Crystal; Case; Method; Remark; Result
ZrO2(-111) (monoclinic, hydroxylated, bridging OH at 4.5 nm⁻²); N atom (bonded to 2 C and Si) of intact adsorbed SiH3(NiPr2), coverage 0.75 per nm²; r²SCAN+rVV10; a bond of the surface opens; "shortest N–C bond length 1.47 Å; largest bonded N–C distance 1.48 Å; N–Si bond length 1.78 Å; height along the surface normal, measured from the adsorbate-free slab's topmost heavy atom 1.7 Å"
bare (100)-oriented germanium surface with asymmetric dimers in a primitive (2×2) pattern; "N atom (bonded to 2 C and Sn; one of 2 alike) of intact adsorbed Sn(NMe2)4, coverage 0.78 per nm²"; r²SCAN+rVV10; at best metastable, as a reacted form is lower; "shortest N–C bond length 1.45 Å; largest bonded N–C distance 1.46 Å; N–Sn bond length 2.04 Å; height along the surface normal, measured from the adsorbate-free slab's topmost heavy atom 3.1 Å"
uncovered (111) face of copper; "N atom (in C2H5N; bonded to 2 C, and to Cu of the surface) of the adsorbed product of the step NMe2* → MeN=CH2* + H* (earlier: NMe2 is adsorbed alone), coverage 1.14 per nm²"; r²SCAN+rVV10; the product may have lower forms; "shortest N–C bond length 1.27 Å; largest bonded N–C distance 1.46 Å; d(N–Cu_surf) 2.05 Å; height along the surface normal, measured from the adsorbate-free slab's topmost heavy atom 2.2 Å"